- C₁₀H₁₄N₈O₄S₂ (#14), H vacancy, site 4e at 0.43 0.11 0.42, in equilibrium with the phases into which the crystal would decompose: r2SCAN+rVV10 with HSE06 band edges formation energy with Fermi level in mid gap 1.06 eV